Simulation summary

| Compound | System | Method | Remark | Result |
|---|---|---|---|---|
| Si(100)-(2×1) surface with one NH₂ and one H per dimer (all NH₂ on the same side of the dimer row) | etch step (*Si)2(*SiH)Si(NH2) + HF(g) + H2O(g) → (*Si)2SiF(NH2) + *SiH2 + H2O(g) (HF breaking the Si-Si dimer bond, with H2O as the proton's relay), in-plane cell area of 1.18 nm² | HSE06-D3(BJ)//r2SCAN+rVV10 | r2SCAN+rVV10 missed its lab check on barriers | activation energy from the adsorbed state 2.10 eV; TS energy relative to isolated reactants 0.86 eV; reverse activation energy relative to the adsorbed products 2.62 eV |
| hydroxylated (101) face of α-cristobalite (SiO₂) bearing 4.9 Q³ silanols per nm² | etch step (*O)2Si(OH)2 + HF(g) → (*O)SiF(OH)2 + *OH (HF breaking the Si-O back bond; once the site has reacted with 1 H2O), in-plane cell area of 1.63 nm² | HSE06-D3(BJ)//r2SCAN+rVV10 with a ωB97M-V cluster correction | r2SCAN+rVV10 missed its lab check on barriers | activation energy from the adsorbed state 1.41 eV; TS energy relative to isolated reactants 0.81 eV; backward barrier 1.22 eV |
| otherwise clean Si₀.₅Ge₀.₅(001)(2×1) of an unrelaxed epilayer lattice-locked to silicon, −2.0% biaxial strain | reaction SiH2* → SiH* + H* (decomposition of an adsorbed fragment; the group's H moves to a surface Si atom that is two bonds from its site) bridging the two atoms of one dimer (Si and Si), surface supercell of 2.36 nm² | HSE06-D3(BJ)//r2SCAN+rVV10 | r2SCAN+rVV10 missed its lab check on barriers; one random arrangement of the alloy | activation energy barrier (E_a) 1.28 eV; reverse activation barrier E_a(rev) 1.05 eV |
| β-Si₃N₄(10-10) bearing 4.5 NH₂ groups and 4.5 NH groups per nm² | reaction N-H* + Hf(NMe2)4 → N-Hf(NMe2)3* + HNMe2 (first ligand exchange), surface supercell of 1.32 nm² | ωB97M-V//r2SCAN+rVV10 | r2SCAN+rVV10 missed its lab check on barriers | activation energy from the adsorbed state 0.42 eV; E_TS relative to separated reactants -0.87 eV; reverse activation energy from the adsorbed products 0.86 eV; overall activation energy, largest rise from any state to a later one, with desorption included 0.80 eV |